Calculated properties

According to HSE06, Ta2Si2O12S (space group Cc) has a calculated minimum direct band gap of 5.64 eV, a calculated band-gap energy (incl. SOC) of 5.49 eV and a calculated Eg^dir (with SOC) of 5.53 eV.

According to HSE06, YHBrCl (space group R3m) has a calculated minimum direct band gap of 4.99 eV and a calculated band-gap energy (incl. SOC) of 4.93 eV.

According to r2SCAN+U, Ce2KCl6 (space group C2/c) has a calculated minimum direct band gap of 0.27 eV.

At the HSE06 level, C12H13F3N2O4 (space group P2_1) shows a calculated minimum direct band gap of 5.38 eV and a calculated band-gap energy (incl. SOC) of 5.38 eV.

At the HSE06 level, AgLaSrSe3 (space group Pnma) shows a calculated minimum direct band gap of 2.32 eV and a calculated band-gap energy (incl. SOC) of 2.23 eV.

According to r2SCAN, Y2CuGe4O12 (space group P-1) has a calculated minimum direct band gap of 2.21 eV.

According to HSE06, Ra2InO3Cl (space group P4/nmm) has a calculated minimum direct band gap of 3.46 eV, a calculated band-gap energy (incl. SOC) of 2.97 eV and a calculated Eg^dir (with SOC) of 3.29 eV.

At the HSE06 level, TiSrCsI6 (space group P1) shows a calculated minimum direct band gap of 2.38 eV and a calculated band-gap energy (incl. SOC) of 2.32 eV.